Simulation summary

| Compound | Functional | Remark | Valence offset (film less substrate) [eV] | Conduction offset (film less substrate) [eV] |
|---|---|---|---|---|
| AgGaTe2(103) [I-42d] on a CuAlTe2(103) [I-42d] substrate, lattice match 2 | r²SCAN+rVV10 with HSE06 band edges | not checked against measurements | 0.14 | -0.91 |
| P63/mmc LiO(10-10) on F-43m ZnSe(110) | r²SCAN+rVV10 with HSE06 band edges | - | 1.38 | 3.40 |
| P42/nmc HfO2(100) on Pa-3 FeS2(100) | r²SCAN+rVV10 with HSE06 band edges | - | -0.53 | 3.53 |
| InSbS3(001) [Pnma] on a Ta2O5(100) [C2/c] substrate | r²SCAN+rVV10 with HSE06 band edges | - | 1.96 | -0.58 |
| CdZnTe2(112) [P-4m2] [zincblende (110)] on a Cu2SiS3(010) [Cc] substrate | r²SCAN+rVV10 with HSE06 band edges | - | 0.45 | -0.53 |
| R3m InSe(0001) on F-43m BN(110) | r²SCAN+rVV10 with HSE06 band edges | - | 2.07 | -2.60 |
| BaTiO3(110) [P4mm] on an YPtSb(110) [F-43m] substrate | r²SCAN+rVV10 with HSE06 band edges | - | -3.58 | -0.93 |
| Ag2O3(110) [Fdd2] on a Si3N4(10-10) [P63/m] substrate | r²SCAN+rVV10 with HSE06 band edges | - | 0.22 | -3.87 |
| TeO3(0001) [R-3c] on a MoTe2(0001) [P63/mmc] substrate | r²SCAN+rVV10 with HSE06 band edges | - | -2.87 | -0.93 |
| AlGaAs2(112) [P-4m2] [zincblende (110)] on a Si3N4(10-10) [P31c] substrate | r²SCAN+rVV10 with HSE06 band edges | - | 2.86 | -1.53 |
| ScAlN2(100) [Pmc21] [wurtzite (11-20)] on a MoSe2(0001) [P63/mmc] substrate | r²SCAN+rVV10 with HSE06 band edges | - | 0.66 | 3.47 |
| InGaP2(100) [P-4m2] [zincblende (110)] on a CuInSe2(110) [I-42d] substrate | r²SCAN+rVV10 | not checked against measurements | -0.47 | 0.90 |
| SrO(100) [Fm-3m] on a MoTe2(0001) [P63/mmc] substrate | r²SCAN+rVV10 with HSE06 band edges | - | -0.15 | 3.42 |
| Cu3TaS4(100) [P-43m] on a La3TaO7(100) [Cmcm] substrate | r²SCAN+rVV10 with HSE06 band edges | - | 0.25 | -1.83 |
| CdAs2O6(10-10) [P-31m] on a HfO2(001) [P42/nmc] substrate | r²SCAN+rVV10 with HSE06 band edges | - | 0.19 | -1.89 |
| C2/c Nb2O5(111) on P2/c ScTaO4(010) | r²SCAN+rVV10 with HSE06 band edges | - | 0.09 | -1.59 |